Calculated properties

amorphous InGaZnO_x (In/Ga/Zn molar ratio 3/2/1), In atom (bonded to 6 O; 3.37 Å from the defect) at an O vacancy (charge +2; the missing O was bonded to 1 In, 1 Ga and 2 Zn; nearest metals Ga at 2.3 Å, Zn at 2.3 Å, Zn at 2.5 Å, In at 2.6 Å and Zn at 3.1 Å) by r²SCAN (remark: not checked against measurements; a learned potential made the glass; without the cell's charged background, about 0.2 eV higher per unit of positive charge; with the core hole its sign may differ) -> initial-state In 1s binding-energy shift (relative to its element's mean in the defect-free film) -0.05 eV, initial-state In 1s binding-energy shift (relative to the same atom without the defect) -0.01 eV